{"formula": "PbSrF4", "sg": "R-3m", "case": "+1% isotropic strain within the (0001) plane", "xc": "PBE", "volume [Å³/atom]": 17.6}
{"formula": "PbGeO2", "sg": "P4/nmm", "xc": "LDA", "calculated smallest direct gap [eV]": 1.484}
{"formula": "Cr5TaN6", "sg": "C2/m", "xc": "MACE-MPA-0 (machine-learned potential)", "remark": "without LO-TO splitting", "top optical phonon [cm-1]": 498}
{"formula": "Y2TaNbO8", "sg": "C2", "xc": "MACE-MPA-0 (machine-learned potential)", "remark": "without LO-TO splitting", "top optical phonon [cm-1]": 774}
{"formula": "KBiHf2O6", "sg": "Amm2", "case": "+3% biaxial strain in the (001) plane", "xc": "PET-OMAD-S (machine-learned potential)", "volume [Å³/atom]": 14.4}
{"formula": "MgGeN2 (magnesium germanium nitride)", "sg": "P3m1", "xc": "PBE+D3(BJ)", "volume [Å³/atom]": 12.0}
{"formula": "VFeMg2O6", "sg": "P4/mmm", "xc": "PBEsol", "net moment [μB/atom]": 0.24}
{"formula": "Mn3Sm3Dy2C", "sg": "P63/mcm", "xc": "PBE", "lattice constant a [Å]": 8.741, "lattice constant c [Å]": 6.435}